DFT results

[PET-OMat-S (machine-learned potential)] CoPt₈ (space group I4/mmm, no. 139), at 15 GPa: volume per atom = 14.3 Å3/atom
[MACE-MPA-0 (machine-learned potential)] Pb₅S₂Se₂Te (space group R3m, no. 160), under uniaxial strain of -2% in the [0001] direction: volume per atom = 29.8 Å3/atom
[r2SCAN+rVV10] PdNb₂Se₆ (space group C2/m, no. 12): volume per atom = 22.2 Å3/atom
[MACE-MPA-0 (machine-learned potential)] PbZn3TeSeS2 (space group Pm): volume per atom = 26.3 Å3/atom